Calculated properties

We ran transition-state theory on ωB97M-V//r²SCAN+rVV10 on HfCl4 adsorbed on a full inhibitor layer of 1,3-diisopropylimidazol-2-ylidene (bound by IiPr + H* → C9H17N2*; 0.7 per nm²) on OH-terminated amorphous SiO₂ (4.1 OH nm⁻²) (1.45 nm² cell) (remark: not checked against measurements; one patch of a glass that a learned potential made; the slab has a lower form; with estimated vibrations) and found that its Arrhenius desorption activation energy of the intact molecule at 250 °C is 2.69 eV, its base-10 logarithm of the rate constant for desorption of the intact molecule in s⁻¹ at 150 °C is -14.1, its base-10 logarithm of the rate constant for desorption of the intact molecule in s⁻¹ at 250 °C is -8.0 and its base-10 logarithm of the rate constant for desorption of the intact molecule in s⁻¹ at 350 °C is -3.8.